Calculated properties

HSE06-D3(BJ)//r2SCAN+rVV10 run on α-cristobalite SiO2(101) with 4.9 F per nm², etch step (*O)2SiF2 + CF3(g) → (*O)SiF2(CF3) + *O• (CF3• breaking the Si-O back bond, from the Si side; once the site has reacted with 1 HF), 1.63 nm² cell finished: computed energy gap Eg of the thin slab with its surface states prior to the reaction = 8.18 eV, vacuum-referenced highest occupied eigenvalue of the slab prior to the step = -10.20 eV, LUMO level of the slab before the etch step (E_vac = 0) = -2.02 eV, computed energy gap Eg of the thin slab with its surface states after reaction, before product desorption = 3.53 eV